Simulation summary

| Formula | Space group | System | Method | Remark | Result |
|---|---|---|---|---|---|
| borosilicate glass (Si30B8O72 model, Si:B = 15:4) | - | one H2 molecule, lowest-energy solute site in one amorphous cell, centred 2.95 Å from the nearest atom of the solute-free host, minimum solute–host separation r(H–O) = 2.78 Å | rev-vdW-DF2 on r²SCAN+rVV10 geometries | not checked against measurements; the glass is a bond-switching model | solution energy (from the free gas, negative if bound) -0.14 eV |
| Al3Sc | Pm-3m | W on Al's site, rich limits set by the pure elements or spontaneous vacancies, ignoring other compounds | optB86b-vdW on r²SCAN geometries | not checked against measurements | solution energy (Al-rich, W from bulk W) 1.33 eV; solution energy (Sc-rich, W from bulk W) 0.69 eV |
| RuTi | Pm-3m | substitutional Al impurity at the Ti site | PBEsol on r²SCAN geometries | not checked against measurements | solution energy (against bulk Al and bulk Ti) -0.38 eV |
| Mo | Im-3m | He bound to a monovacancy, He adjacent to 14 Mo, incl. vacancy formation, μ_He from He(g) | r²SCAN+rVV10 on rescaled r²SCAN geometries | not checked against measurements | solution energy (without zero-point energy) 4.90 eV; solution energy (with zero-point energy from r2SCAN) 4.98 eV |
| Rh | Fm-3m | Co substitutional | RPBE on r²SCAN geometries | not checked against measurements | solution energy (against bulk Co) 0.24 eV |
| amorphous SiBCN with 8% H (modelled as Si28B24N54C8H10) | - | one Ar atom, at one cell's lowest site, centred 2.98 Å from the nearest atom of the undisturbed glass, closest contact Ar to H 2.99 Å | PBE0-D3(BJ) on r²SCAN+rVV10 geometries | not checked against measurements; the glass is a bond-switching model | solution energy (from the free gas, negative if bound) -0.26 eV |
| added Ge atom in a-SiN:H (H content 20 at.%) | - | net charge 0, mean of per-cell minimum-energy sites | DD-PBE0 on r²SCAN geometries | not checked against measurements; the glass is a bond-switching model; the guest binds to a flaw of the glass in some cells | solution energy (against a free Ge atom) -2.20 eV |
| amorphous SiOC (9 at.% C, no H, modeled as Si42C10O64) | - | one NO molecule, lowest-energy solute site in one amorphous cell, centred 3.09 Å from the nearest atom of the solute-free host, minimum solute–host separation r(N–O) = 2.90 Å | r²SCAN on r²SCAN+rVV10 geometries | not checked against measurements; the glass is a bond-switching model; the search can miss sites where the gas takes an electron or reacts | solution energy (from the free gas, negative if bound) -0.18 eV |